Calculated properties

Task: estimate the r²SCAN+rVV10 result for NaCl-type GaN with Yb substituting 16.7% of the cations (unstressed, disorder represented by a single Ga40Yb8N48 quasirandom cell).
Answer: effective coordination number of Ga 5.6, mean bond length of Ga 2.119 Å, effective coordination number of Yb 5.9, mean bond length of Yb 2.275 Å, effective coordination number of N 5.6 and mean bond length of N 2.139 Å

Q: What does r²SCAN+rVV10 give for Sc-substituted GaN in the layered hexagonal phase, kept flat, with Sc at 25% cation-site occupancy (unstressed, disorder represented by a single Ga36Sc12N48 quasirandom cell)?
A: The effective coordination number of Ga is 3.9, the mean bond length of Ga is 1.983 Å, the effective coordination number of Sc is 4.6, the mean bond length of Sc is 2.119 Å, the effective coordination number of N is 4.0 and the mean bond length of N is 2.015 Å.

Task: estimate the r²SCAN+rVV10 result for NaCl-type GaN with 25% Mg and 12.5% Ta substitution on the cation sublattice (unstressed, disorder represented by a single Ga30Mg12Ta6N48 quasirandom cell).
Answer: effective coordination number of Ga 5.7, mean bond length of Ga 2.110 Å, effective coordination number of Ta 5.7, mean bond length of Ta 2.083 Å, effective coordination number of Mg 5.9 and mean bond length of Mg 2.189 Å

Q: What does r²SCAN+rVV10 give for wurtzite Al0.83Sc0.17N doped with 50% Ga on the cation sites (unstressed, disorder represented by a single Ga24Al16Sc8N48 quasirandom cell)?
A: The effective coordination number of Ga is 4.0, the mean bond length of Ga is 1.951 Å, the effective coordination number of Al is 4.0, the mean bond length of Al is 1.899 Å, the effective coordination number of Sc is 4.0 and the mean bond length of Sc is 2.068 Å.

Q: What does r²SCAN+rVV10 give for cubic rock salt Ga0.75Sc0.25N:O (O on 12.5% of anion sites) with compensating cation vacancies on 4.17% of cation sites (unstressed, disorder represented by a single Ga34Sc12N42O6 quasirandom cell)?
A: The effective coordination number of Ga is 5.8, the mean bond length of Ga is 2.108 Å, the effective coordination number of Sc is 5.9, the mean bond length of Sc is 2.179 Å, the effective coordination number of N is 5.7 and the mean bond length of N is 2.125 Å.

Task: estimate the r²SCAN+rVV10 result for (Mg, O)-codoped rock-salt GaN with 8.33% of the cations replaced by Mg and 8.33% of the anions by O (unstressed, disorder represented by a single Ga44Mg4N44O4 quasirandom cell).
Answer: effective coordination number of Ga 5.9, mean bond length of Ga 2.101 Å, effective coordination number of Mg 6.0, mean bond length of Mg 2.144 Å, effective coordination number of N 5.9 and mean bond length of N 2.101 Å

Task: estimate the r²SCAN+rVV10 result for layered hexagonal (held flat) GaN with Gd on 16.7% of the cation sites (clamped to the wurtzite phase's (0001) plane at -3% biaxial strain, one quasi-random Ga40Gd8N48 cell).
Answer: effective coordination number of Ga 3.2, mean bond length of Ga 1.870 Å, effective coordination number of Gd 4.0, mean bond length of Gd 2.251 Å, effective coordination number of N 2.9 and mean bond length of N 1.887 Å

Task: estimate the r²SCAN+rVV10 result for In-substituted Ga0.75Sc0.25N in the layered hexagonal phase, kept flat, with In at 2.08% cation-site occupancy (unstressed, disorder represented by a single Ga35Sc12InN48 quasirandom cell).
Answer: effective coordination number of Ga 3.9, mean bond length of Ga 1.985 Å, effective coordination number of Sc 4.6, mean bond length of Sc 2.119 Å, effective coordination number of In 4.5 and mean bond length of In 2.152 Å